DFT results

formula & space group & functional & remark & result \\
\hline
Ti3Fe5RuSi3 & Imm2 & rev-vdW-DF2 & doubtful: the gap is so narrow that the bands may be inverted & hole mass (harmonic mean over directions) 0.338 m_e \\
ordered Mg0.5Hg0.5Te & P3m1 & GGA-PBEsol & - & hole mass (harmonic mean over directions) 0.131 m_e; shear modulus (Hill average) 12.09 GPa; Young's modulus (Hill average) 32.86 GPa; elastic constant C11 57.39 GPa; elastic constant C12 33.55 GPa \\
BeMg2TeSeS & Cm & r²SCAN & doubtful & hole mass (harmonic mean over directions) 0.585 m_e \\
ordered Ba0.5Ca1.5LaNbO6 & Pm & SCAN+rVV10 & - & hole mass (harmonic mean over directions) 5.031 m_e \\
ordered MgSe0.25S0.25Te0.5 & I-4 & GGA-PBEsol & - & hole mass (harmonic mean over directions) 0.627 m_e; shear modulus (Hill average) 13.78 GPa; Young's modulus (Hill average) 37.42 GPa; highest zone-centre vibration of the computed cell 315.1 cm⁻¹; energy of mixing from Mg2SeTe and Mg2STe in the I-42d structure 0.943 meV/atom; Poisson's ratio (Hill average) 0.358 \\
CdAt2 & R-3m & r2SCAN+D3(BJ) & doubtful & hole mass (harmonic mean over directions) 0.767 m_e \\
KLiZnTe2 & I-4m2 & r²SCAN & doubtful & hole mass (harmonic mean over directions) 0.704 m_e \\
YSO & Cmce & DFT-LDA & - & hole mass (harmonic mean over directions) 0.587 m_e \\